Calculated properties

Compound & Space group & System & Method & Remark & Result \\
\hline
Pd15Cu4Cd(100) slab & P4/mmm & - & r²SCAN & - & surface energy σ 1.69 J/m^2 \\
Li2Cd2O3 & C2/m & - & r²SCAN & - & density ρ 5.77 g/cm3; ΔE vs. competing phases 55 meV atom⁻¹; cohesive energy 3.49 eV per atom \\
Ti3Ni4As4 & Immm & double counting: fixed, bands: r2scan, kelvin: 600 & r2SCAN+DMFT at 600 K with a fixed double counting & - & proportion of states on the magnetic ions at the poorer edge of the DMFT band gap, defined as 0 if the gap is absent or set by a broad band 0.00 % \\
F(102) slab & Cmce & - & r2SCAN+rVV10 & - & surface energy σ 0.13 J/m^2 \\
ZnBeO2 & Pmc21 & - & r²SCAN & - & density ρ 4.87 g/cm3; ΔE vs. competing phases 60 meV atom⁻¹; cohesive energy 4.98 eV per atom \\
AgBi5S8(20-3) slab & C2/m & - & r²SCAN & - & surface energy σ 0.34 J/m^2 \\
Hf3ZrO8 & I-42m & - & HSE & - & calculated Eg 6.15 eV \\
GaSiO3 & I41/a & - & HSE & - & calculated direct gap Eg^dir 4.39 eV \\
Cd2Si2As3P & C2 & - & HSE & - & calculated direct gap Eg^dir 1.73 eV; density ρ 4.79 g/cm3; ΔE vs. competing phases 3 meV atom⁻¹ \\
Sr2MnZrO6 & I4/m & - & r2SCAN+U & - & E_form -3.12 eV per atom \\
hexagonal CdTe(21-30) slab & - & - & r²SCAN & - & surface energy σ 0.24 J/m^2 \\
ScTiGe & I4/mmm & spin polarization neglected & r²SCAN & - & density ρ 4.94 g/cm3; cohesive energy 4.94 eV per atom; D(EF) 1.185 per eV per atom \\
RaMg2Sb2 & P-3m1 & - & r2SCAN+rVV10 & - & shear elastic modulus 27 GPa; E 66 GPa \\
K2TeS4 & P1 & - & HSE & - & calculated Eg 2.02 eV \\
GaCr5Se8 & F-43m & double counting: following, bands: pbesol, kelvin: 600 & PBEsol+DMFT at 600 K & - & proportion of states on the magnetic ions at the poorer edge of the DMFT band gap, defined as 0 if the gap is absent or set by a broad band 35 % \\
Y2MnFeO6 & P21/c & - & r²SCAN & - & bulk modulus 175 GPa \\
AgAlSnTe4 & I-4 & - & r2SCAN+rVV10 & - & E_form -0.30 eV per atom \\
TiGeF6(100) slab & Fm-3m & - & r²SCAN & perhaps lowered by a distortion & surface energy σ 0.07 J/m^2 \\
NiVO4 & C2/m & - & r2SCAN+U & - & E_form -1.70 eV per atom \\
GdAuTe2 & P3m1 & - & r²SCAN & - & density ρ 8.10 g/cm3; ΔE vs. competing phases 89 meV atom⁻¹; cohesive energy 3.97 eV per atom \\
LiNi3O4 & C2/m & start: r²SCAN+U & DFT (r2SCAN+U) & - & band gap of the r2SCAN+U starting point for G0W0 0.21 eV \\
YCu4In & F-43m & - & r²SCAN & - & E_form -0.30 eV per atom \\
Cu2CoSiO5 & C2/m & - & r2SCAN+U & - & shear elastic modulus 42 GPa; E 112 GPa \\
Ba2MgTe3 & Pnma & - & SCAN & - & magnetic moment 0.00 μB/atom \\